Calculated properties

Compound & Case & Theory & Remark & Rh 3d5/2 binding energy (referenced to the Fermi level, calibrated to one measured line) [eV] & Rh 3d5/2 core-level shift with respect to the substrate line [eV] \\
\hline
bare Rh(111) & surface Rh atom (bonded to 9 Rh, and to O of the adsorbate; 0.1 Å above the adsorbate-free surface's top heavy atom; one of 4 alike) beside reacted H2O2 (split into O (on Rh) and H2O (on Rh)), coverage 1.01 per nm² & RPBE ΔSCF on r2SCAN+rVV10 geometries & other products may be lower & 307.11 & -0.11 \\